DFT results

A Zn atom (bonded to 4 O at 1.94 to 2.03 Å) in non-crystalline In–Ga–Zn oxide with [In]:[Ga]:[Zn] = 4:1:1 (defect-free quenched configuration #3) was studied in LAK on r²SCAN geometries (remark: such values missed their lab check; a learned potential made the glass), where its nuclear quadrupole coupling constant C_Q of ⁶⁷Zn equals 23.1 MHz. A Zn atom (bonded to 5 O; to 4 O without the defect; 3.22 Å from the defect) at an O vacancy holding one H (charge +1; as H on metal; the missing O was bonded to 2 In and 2 Zn; nearest metals In at 1.9 Å, Zn at 1.9 Å, In at 2.4 Å, Zn at 2.4 Å and Zn at 3.7 Å) in non-crystalline In–Ga–Zn oxide with [In]:[Ga]:[Zn] = 2:1:3 was studied in HSE06 on r²SCAN geometries (remark: such values missed their lab check; a learned potential made the glass), where its nuclear quadrupole coupling constant C_Q of ⁶⁷Zn equals -18.4 MHz. Within HSE06 on r²SCAN geometries, a Zn atom (neighbours O at 1.87, 1.91, 1.96 and 2.12 Å; nearest metal In at 3.01 Å; 2.76 Å from the defect) at interstitial H (charge +1; as a hydroxyl; nearest metals In at 2.5 Å, In at 2.6 Å, Zn at 2.8 Å, In at 3.1 Å and Ga at 3.3 Å) in non-crystalline In–Ga–Zn oxide with [In]:[Ga]:[Zn] = 10:1:1 (remark: such values missed their lab check; a learned potential made the glass; the sign means little, as η is near 1) is found to have a nuclear quadrupole coupling constant C_Q of ⁶⁷Zn of 25.6 MHz and an asymmetry η_Q of the quadrupole coupling tensor of 0.97. Within HSE06 on r²SCAN geometries, a Zn atom (bonded to 4 O; 2.20 Å from the defect) at interstitial H (charge -1; as a hydroxyl; nearest metals Zn at 2.2 Å, Zn at 2.3 Å, In at 2.5 Å, Zn at 2.7 Å and Zn at 2.9 Å) in non-crystalline In–Ga–Zn oxide with [In]:[Ga]:[Zn] = 1:1:4 (remark: such values missed their lab check; a learned potential made the glass; metals trap two of the electrons, and in HSE06 such forms are almost never as stable as charge +1; includes a lasting rearrangement of the glass) is found to have a nuclear quadrupole coupling constant C_Q of ⁶⁷Zn of -23.4 MHz. A Zn atom (bonded to 5 O; to 4 O without the defect; 3.64 Å from the defect) at interstitial H (charge -1; as H on metal; nearest metals In at 1.7 Å, In at 2.1 Å, Zn at 2.9 Å, Ga at 3.0 Å and In at 3.1 Å) in non-crystalline In–Ga–Zn oxide with [In]:[Ga]:[Zn] = 4:2:3 was studied in r2SCAN meta-GGA (remark: such values missed their lab check; a learned potential made the glass; usually not the lowest form at this charge), where its nuclear quadrupole coupling constant C_Q of ⁶⁷Zn equals 20.0 MHz and its asymmetry η_Q of the quadrupole coupling tensor equals 0.48. A Zn atom (bonded to 5 O; 2.90 Å from the defect) at interstitial H (charge -1; as H on metal; nearest metals In at 1.9 Å, In at 1.9 Å, Zn at 2.8 Å, Zn at 2.9 Å and In at 3.1 Å) in amorphous In-Zn mixed oxide with a molar In-to-Zn ratio of 5:1 was studied in HSE06 on r²SCAN geometries (remark: such values missed their lab check; a learned potential made the glass; usually not the lowest form at this charge; includes a lasting rearrangement of the glass), where its nuclear quadrupole coupling constant C_Q of ⁶⁷Zn equals -21.7 MHz. A Zn atom (bonded to 4 O at 1.88 to 2.02 Å) in non-crystalline In–Ga–Zn oxide with [In]:[Ga]:[Zn] = 3:1:1 (defect-free quenched configuration #3) was studied in LAK on r²SCAN geometries (remark: such values missed their lab check; a learned potential made the glass), where its nuclear quadrupole coupling constant C_Q of ⁶⁷Zn equals 20.7 MHz. A Zn atom (bonded to 5 O at 1.92 to 2.24 Å) in amorphous In-Ga-Zn oxide (In:Ga:Zn = 1:3:2) (defect-free, quenched sample 3) was studied in r2SCAN meta-GGA (remark: such values missed their lab check; a learned potential made the glass), where its nuclear quadrupole coupling constant C_Q of ⁶⁷Zn equals 9.3 MHz and its asymmetry η_Q of the quadrupole coupling tensor equals 0.72. Within LAK on r²SCAN geometries, a Zn atom (bonded to 3 O; to 4 O without the defect; 1.82 Å from the defect) at an O vacancy (charge 0; the missing O was bonded to 2 Ga and 2 Zn; nearest metals Ga at 1.2 Å, Zn at 1.8 Å, Zn at 1.9 Å, Ga at 2.6 Å and Ga at 2.9 Å) in amorphous InGaZnO4 of low density (5.53 g/cm³) (remark: such values missed their lab check; a learned potential made the glass) is found to have a nuclear quadrupole coupling constant C_Q of ⁶⁷Zn of 15.4 MHz. Within HSE06 on r²SCAN geometries, a Zn atom (bonded to 4 O at 1.97 to 2.11 Å) in non-crystalline In–Ga–Zn oxide with [In]:[Ga]:[Zn] = 1:3:6 (defect-free quenched configuration #4) (remark: such values missed their lab check; a learned potential made the glass) is found to have a nuclear quadrupole coupling constant C_Q of ⁶⁷Zn of 43.4 MHz. A Zn atom (neighbours O at 1.85, 1.96, 1.98 and 2.33 Å; nearest metal In at 2.70 Å; 2.7 Å from the defect) at an O vacancy (charge +2; the missing O was bonded to 3 In and 1 Zn; nearest metals In at 2.4 Å, In at 2.5 Å, Zn at 2.7 Å, In at 2.9 Å and Zn at 3.1 Å) in non-crystalline In–Ga–Zn oxide with [In]:[Ga]:[Zn] = 5:1:6 was studied in LAK on r²SCAN geometries (remark: such values missed their lab check; a learned potential made the glass), where its nuclear quadrupole coupling constant C_Q of ⁶⁷Zn equals 40.9 MHz and its asymmetry η_Q of the quadrupole coupling tensor equals 0.51. A Zn atom (bonded to 5 O; to 4 O without the defect; 3.60 Å from the defect) at an O vacancy holding one H (charge -1; as H on metal; the missing O was bonded to 4 Zn; nearest metals Zn at 1.8 Å, Zn at 1.9 Å, Zn at 2.2 Å, Zn at 2.8 Å and Zn at 3.4 Å) in amorphous In-Zn mixed oxide with a molar In-to-Zn ratio of 1:5 was studied in LAK on r²SCAN geometries (remark: such values missed their lab check; a learned potential made the glass; it may ionize in a larger cell; metals trap two of the electrons, and in HSE06 such forms are almost never as stable as charge +1), where its nuclear quadrupole coupling constant C_Q of ⁶⁷Zn equals 21.1 MHz.